DFT results

a-Al$_2$O$_3$/a-InGaZnO$_4$ stack, O atom (bonded to 3 Al at 1.81 to 1.98 Å; 4.8 Å from the defect's centre; 1.0 Å into the amorphous Al2O3 from the interface) at an O vacancy (charge 0; 2.0 Å into the amorphous Al2O3 from the interface) in a stack | hybrid DFT (HSE06) (remark: one small model of the interface; includes a wider rearrangement of the stack) | net charge on O from ground-state IAO population analysis: -0.88 e
LaNiGa (P21/c), r2SCAN structure, axes a < b < c | DFT (PBEsol) | average Fermi velocity: 2.87 ×10⁵ m/s
corundum-type Ga$_2$O$_3$, Cu interstitial defect ($\mathrm{Cu_{i}}$) | HSE06 + a hydrogenic model with r²SCAN's band mass (remark: a lower state may be missing; less sure for a partly filled d or f shell; the host's gap may be too narrow; this method missed its lab check) | (+/0) thermodynamic transition level above the valence band edge: 4.62 eV | (+/0) thermodynamic transition level below the conduction band edge: 0.02 eV
clean NiSi(010) (Pnma setting, b the shortest axis), MoCl5 adsorbed on a full inhibitor layer of aniline (bound by aniline → C6H6N* + H*; 2.7 per nm²), less one molecule per cell,, A = 1.13 nm² per cell | transition-state theory on rev-vdW-DF2//r²SCAN+rVV10 (remark: not checked against measurements; the slab has a lower form; with estimated vibrations) | Arrhenius E$_{des}$ for intact molecular desorption at 400 °C: 2.64 eV | log10 of the rate constant for non-dissociative desorption in s⁻¹ at 250 °C: -8.0 | log10 of the rate constant for non-dissociative desorption in s⁻¹ at 400 °C: -2.3 | log10 of the rate constant for non-dissociative desorption in s⁻¹ at 550 °C: 1.3
gas-phase dissociative electron attachment e⁻ + InMe2(Me-amd) → InMe(Me-amd) + CH3⁻, Me-amd: N,N'-dimethylacetamidinato | r²SCAN-D4//ωB97X-D3(BJ) (remark: not checked against measurements) | 0 K thermochemical threshold energy: 2.62 eV
RuAl (Pm$\bar{3}$m, cubic), freestanding 0.75 nm thick membrane with (100) surface orientation, made, thickness 5 atomic layers, two Al-terminated surfaces, plus an ordered top-side F adlayer, areal density 5.6 at./nm², T = 300 K, I ∥ [010], resolved by atomic-sphere weights | DFT (r2SCAN) | fraction of the ballistic conductance carried by the adsorbed F atoms: 1.2 % | ballistic conductance projected onto layer 1 from the top (Al), normalised to the total: 2.6 % | ballistic conductance projected onto layer 2 from the top (Ru), normalised to the total: 62.1 % | ballistic conductance projected onto layer 3 from the top (Al), normalised to the total: 1.6 % | ballistic conductance projected onto layer 4 from the top (Ru), normalised to the total: 30.9 % | ballistic conductance projected onto layer 5 from the top (Al), normalised to the total: 1.7 %
amorphous InGaZnO4 of low density (4.75 g/cm³), Zn atom (bonded to 4 O; 3.62 Å from the defect) at an O vacancy (charge 0; the missing O was bonded to 2 In and 1 Zn; nearest metals In at 2.1 Å, In at 2.2 Å, Zn at 2.5 Å, Zn at 2.8 Å and Zn at 3.6 Å) | DFT (r2SCAN) (remark: not checked against measurements; a learned potential made the glass; with the core hole its sign may differ) | Zn 1s XPS binding energy shift (initial-state approximation) referenced to the mean of all Zn sites in the defect-free film: 0.07 eV | initial-state contribution to the Zn 1s binding energy shift, referenced to the same atom with no defect present: -0.01 eV
CH$_3$Cl* → CH$_3$* + Cl* on the Si-terminated NiSi$_2$(111) surface | r²SCAN+rVV10//rev-vdW-DF2 (remark: not checked against measurements) | surface reaction energy ΔE, each adsorbate in its own cell: -2.44 eV
CrB-type HfAl (Cmcm) | RPBE + Boltzmann transport (remark: the same calculation in r2SCAN missed its lab check) | electron-phonon resistivity at 295 K along [100]: 16.9 μΩ cm | electron-phonon resistivity at 295 K along [010]: 47.9 μΩ cm | phonon-limited electrical resistivity along c at 295 K: 39.6 μΩ cm | phonon-limited electrical resistivity at 295 K, averaged over directions: 28.5 μΩ cm
GaF3(01-12) with one added GaF3 unit, reaction Ga* + 3 F* + 3 Al(CH3)3(g) → Ga(CH3)3(g) + 3 AlF(CH3)2(g) at the added Ga atom (originally bonded to 6 F), 2.01 nm² cell | rev-vdW-DF2//r²SCAN+rVV10 (remark: r2SCAN+rVV10 missed its lab check on which materials etch) | overall reaction energy, normalized per atom removed: -1.31 eV
M-phase (P21/c) ZrO$_2$ (011) film with 8 layers of metal ions and vacuum on both sides, double-sided H$_2$O adsorption, 1 per side per 38 Å² cell | LDA on r²SCAN+rVV10 geometries (remark: the same calculation in r2SCAN+rVV10 missed its lab check) | surface energy γ (mean of both faces, relative to the crystal and free H2O at 0 K): 0.7 J/m2 | integral adsorption energy per H$_2$O, starting from the uncovered film (negative for exothermic uptake): -2.279 eV
a free-standing (111) film of 5 cation layers cut from polar orthorhombic (Pca21) HfO2, polar axis c, 1×2 cell, with 3 × (F⁻ added on the positive face and O replaced by F on the negative face) per 90 Å² cell | PBEsol on r²SCAN+rVV10 geometries (remark: not checked against measurements; includes the effect of the field from its faces' net charge) | excess energy normalised to surface area, averaged over both sides, taking the crystal and free HF and H$_2$O at 0 K as zero: 0.686 J/m2 | excess energy over the bulk monoclinic (P21/c) polymorph and free HF and H$_2$O molecules at 0 K: 252.4 meV per cation | energy change relative to the clean slab per surface charge pair added, with HF uptake and H$_2$O release (negative if favourable): -2.751 eV
Zr2Si (I4/mcm), off-center N on Si's site | r²SCAN + defect scattering theory (remark: not checked against measurements) | isotropic average of the dilute-limit defect resistivity per at.%: 11.9 μΩ cm per at.% | dilute-limit defect resistivity per at.% for current along a: 14.0 μΩ cm per at.% | Δρ$_0$,c per at.% in the dilute limit: 7.57 μΩ cm per at.%
4-layer stack of H-MoTe2 in AbA CaC BcB CbC stacking, sites labeled bottom to top, uppercase for anions and lowercase for cations | rev-vdW-DF2 with spin-orbit coupling (remark: not checked against measurements) | avg. ESP at layer 2 atoms minus avg. ESP at layer 1 atoms (bottom-up numbering): 65.5 mV | avg. ESP at layer 3 atoms minus avg. ESP at layer 2 atoms (bottom-up numbering): 57.7 mV | avg. ESP at layer 4 atoms minus avg. ESP at layer 3 atoms (bottom-up numbering): -6.5 mV
scandium-doped wurtzite GaN (50% of cation sites), (0001) film, in-plane biaxial strain +3%, a single quasi-random Ga$_{24}$Sc$_{24}$N$_{48}$ configuration | DFT (LDA) (remark: not checked against measurements) | kt2 (electromechanical coupling): 43.1 %
the gas-phase dissociation MoO2Cl2(NMe3) → MoOCl2(NMe3) + O | B2GP-PLYP-D3(BJ)//ωB97X-D3(BJ) (remark: not checked against measurements; a ground state's spin is unsure) | BDE at 0 K: 5.96 eV
amorphous-phase Cu$_{20}$Si$_{80}$, amorphized by a melt-quench cycle | DFT (PBEsol) (remark: not fully relaxed; a learned potential made the glass) | density (ρ): 3.36 g cm⁻³
TiN(111)/orthorhombic Hf$_{0.5}$Zr$_{0.5}$O$_2$/TiN(111) stack, N atom (bonded to 6 Ti at 2.05 to 2.15 Å; 1.2 Å into the electrode from the electrode's outer plane that the polarization points away from) in a stack | PBEsol ΔSCF on r²SCAN geometries (remark: atoms' shifts narrowly missed their lab check; one small model of the interface; the stack's own moments are left out) | nitrogen 1s photoelectron binding energy E$_b$ below the Fermi level, calibrated to one experimental reference line: 397.77 eV | XPS binding-energy shift of N 1s referenced to the average line in the electrode's interior: 0.45 eV | N 1s XPS shift (initial-state part, referenced to the average peak position inside the electrode): 0.32 eV | final-state contribution to the N 1s core-level shift relative to the mean line inside the electrode: 0.13 eV
gaseous Nb(NEt2)2, name: bis(diethylamido)niobium | B2GP-PLYP-D3(BJ)//ωB97X-D3(BJ) (remark: not checked against measurements; spin-contaminated) | EA_adiab: 0.02 eV | anion VDE: 0.02 eV
isolated slab with 7 metal-atom layers built from bulk P42/nmc Hf$_{0.5}$Zr$_{0.5}$O$_2$ in the (001) orientation, 3.6 x 3.6 x 5.2 Å reference cell for hkl, interleaved Hf and Zr planes, uncovered surfaces | one-shot HSE06 on r²SCAN+rVV10 orbitals and geometries (remark: not checked against measurements) | surface energy γ (mean of both faces): 1.3 J/m2 | ΔE vs. bulk monoclinic (P21/c): 421.9 meV per cation | E(parent bulk) − E(monoclinic P21/c bulk): 125.5 meV per cation
the aqueous half-reaction [Cu(C2H3N3)2(H2O)3]²⁺ + e⁻ ⇌ [Cu(C2H3N3)2(H2O)]⁺ + 2 H2O, ligand, in any protonation state: 1,2,4-triazole | PBE0-D3(BJ)/SMD//B3LYP-D4 with 12 explicit outer waters (remark: the method's mean absolute error on like measurements is 0.19 V) | standard-state reduction potential referenced to SHE: 0.39 V
dissociation of an isolated TaHCl molecule into TaH and Cl⁻ upon capture of a free electron | PBE0-D3(BJ)//ωB97X-D3(BJ) (remark: not checked against measurements; includes a large, rough spin-orbit shift; a ground state's spin is unsure) | 0 K thermochemical threshold energy: 1.50 eV
a-InGaZnO (In:Ga:Zn = 2:2:1), O atom (neighbours Zn at 1.95 Å (which has 4 O), In at 2.11 Å (5 O), In at 2.16 Å (6 O), In at 2.24 Å (6 O)), sample 3, generated by quenching, no defect introduced | HSE06 ΔSCF on r²SCAN geometries (remark: not checked against measurements; a learned potential made the glass) | O 1s XPS binding energy shift vs. the mean over O atoms in the defect-free film: 0.20 eV
AlN, Pd substitutional on Al ($\mathrm{Pd_{Al}}$), neutral defect with 3 unpaired electrons, concentration 1 × 10²⁰ cm⁻³, T = 300 K, RTA | HSE06 (partly with r²SCAN force constants) + T-matrix and Boltzmann transport (remark: the same calculation in r2SCAN missed its lab check; leaves out scattering by the defect's spin or reorientation) | phonon frequency f_50 at 50% of the accumulated κ$_{ph}$: 6.1 THz | phonon mean free path Λ corresponding to a normalized cumulative thermal conductivity of 50%: 66 nm
amorphous In-Ga oxide (In:Ga = 3:1), In atom (bonded to 5 O; to 6 O without the defect; 3.64 Å from the defect) at an O vacancy holding one H (charge +1; as H on metal; the missing O was bonded to 2 In and 1 Ga; nearest metals Ga at 1.8 Å, In at 2.6 Å, In at 2.6 Å, Ga at 2.9 Å and In at 3.6 Å) | DFT (r2SCAN) (remark: not checked against measurements; a learned potential made the glass; without the cell's charged background, about 0.2 eV higher per unit of positive charge; with the core hole its sign may differ) | In 1s XPS binding energy shift (initial-state approximation) referenced to the mean of all In sites in the defect-free film: 0.11 eV | initial-state contribution to the In 1s binding energy shift, referenced to the same atom with no defect present: -0.09 eV
otherwise H-covered 4H-SiC(000-1) with bilayer steps, reaction SiCl2(g) → SiCl2* (addition to dangling bonds; one Si atom bonds to the bare site) at a bare Si atom at a step's edge, a neighbouring Si bears H, 2.62 nm² cell | rev-vdW-DF2//r²SCAN+rVV10 (remark: not checked against measurements) | reaction energy relative to the separated reactants: -1.72 eV
HfSiO$_4$ in the amorphous state, reaction Hf-O + H2O → Hf-OH + H-O of one molecule with one Hf-O bond, at one 1.98 Å bond picked as typical, with the attacked Hf bonded to 6 O, and the leaving O to 1 Si and 1 Hf at an angle of 134° to the bond, with the molecule beside it, before it reacts | r²SCAN+rVV10 (remark: a learned potential made the glass; other bonds change too) | r(Hf_attacked–O_leaving): 1.99 Å | separation between the Hf under attack and the incoming molecule's O: 4.37 Å | O(molecule)–H(transferred) distance: 0.97 Å | internuclear distance r from the migrating H to the leaving-group O: 3.88 Å
gaseous tetrakis(diethylamido)titanium (Ti(NEt2)4), N atom (bonded to 2 C and Ti; one of 4 alike), isolated-molecule calculation | PBEsol ΔSCF on r²SCAN+rVV10 geometries | N 1s binding energy (referenced to the vacuum level, calibrated to one measured line): 402.60 eV | N 1s CLS relative to N coordinated to 3 H in an isolated NH$_3$ molecule: -2.92 eV
rutile TiO$_2$ (P4$_2$/mnm, tetragonal), vanadium substitutional on Ti | DFT (r2SCAN) | μ_V in the PAW sphere at defect charge state q = -2: 1.99 μ_B
aqueous reaction of water with the SnO$_2$ model cluster Sn(OH)$_3$-OSn(OH)$_3$ that breaks the Sn–O bond, 1 further explicit water, in pure water, hydrolysis | ωB97M-V/SMD//B3LYP-D4 (remark: this method missed its lab check; the metal has fewer neighbors than in many solids, so may react far more easily than its film; the metal may hold too few waters; ωB97M-V's barriers on metals are below measured ones; forms with a further bridge, which can be much lower, were left out) | activation free energy at 25 °C (largest rise from the reactants or any earlier minimum): 31.9 kJ mol⁻¹ | log10 of the reaction rate per bond in 1/s from the Eyring equation for pure water at 25 °C: 7.2
the gas-phase dissociative electron attachment e⁻ + Hf(OMe)4 → Hf(OMe)3 + OCH3⁻ | r²SCAN-D4//ωB97X-D3(BJ) (remark: not checked against measurements) | 0 K thermochemical threshold energy: 3.46 eV
amorphous In-Ga-Zn oxide (In:Ga:Zn = 1:1:4), Zn atom (bonded to 4 O; 3.44 Å from the defect) at an O vacancy holding one H (charge -1; as H on metal; the missing O was bonded to 1 In, 1 Ga and 2 Zn; nearest metals Zn at 1.6 Å, In at 1.6 Å, Zn at 2.1 Å, Zn at 2.4 Å and Ga at 2.9 Å) | HSE06 on r²SCAN geometries (remark: such values missed their lab check; a learned potential made the glass; it may ionize in a larger cell; metals trap two of the electrons, and in HSE06 such forms are almost never as stable as charge +1; the sign means little, as η is near 1) | nuclear quadrupole coupling constant C_Q of ⁶⁷Zn: -24.5 MHz